First-principles data

Formula  Symmetry  Case  Method  Remark  Result  observed
SbSeCl  C2/m  -  rVV10  without LO-TO splitting  highest optical phonon frequency at Γ 208 1/cm  -
Hf3Si4C7  R3m  -  GGA-PBEsol  doubtful  harmonic mean of the directional hole effective masses 2.208 m₀  -
HgBeS2  I-42d  -  HISS+SOC  -  theoretical band gap 2.94 eV  -
ordered In0.2Ga0.6Al0.2Sb  R3m  (0001) in-plane biaxial strain of -1%  HSE  -  theoretical band gap 0.52 eV  -
AlO  I4/mmm  -  GGA-PBEsol  -  frequency of the lowest Γ-point optical mode (negative values denote imaginary frequencies) 266.0 1/cm  -
TiSiC2  P-4m2  -  GGA-PBEsol  -  theoretical band gap 0.36 eV  -
YScInGa  F-43m  -  r²SCAN  -  lattice constant a 7.132 Å; theoretical density 5.829 g/cm3; avg. NN distance r_NN 3.088 Å  -
Cd2MgSeTe2  Cm  -  GGA-PBEsol  -  frequency of the lowest Γ-point optical mode (negative values denote imaginary frequencies) 37.96 1/cm  -
GaScTe3  Cmc21  -  HSE06+D3(BJ)  -  formation energy per atom -0.91 eV atom⁻¹  -
InSbSe  Pm  -  rVV10  -  volume 34.4 Å3/atom  -
C15 Co2Nb  Fd-3m  -  HSE  without LO-TO splitting  highest optical phonon frequency at Γ 386 1/cm  -
Ti3Si4C7  R3m  -  GGA-PBEsol  -  harmonic mean of the directional hole effective masses 0.782 m₀  -
Nb2Pt  I4/mcm  +0.8% biaxial strain in the (001) plane  HISS+SOC  -  theoretical band gap 0.00 eV  unstrained Nb2Pt (P42/mnm): band gap = 0 eV (a metal, no gap)
Hf2TaReS4Se4  C2/m  -  rMGGAC  -  density of states within about 0.4 eV of the Fermi energy 0.460 states/eV per atom  -
NiMgO2  I41/amd  -  rigid-ion Morse (force field)  not the ground state  volume 9.4 Å3/atom  -
RuMoTaTi  P4mm  -  GGA-PBEsol  -  resistivity ρ at 300 K 12.3 uOhm cm  -